Compound & Symmetry & System & Functional & Theoretical bandgap energy [eV] \\
\hline
tetragonal Li3NbO4 & I4/mmm & -1.5% biaxial strain parallel to (110) & PBEsol & 1.12 \\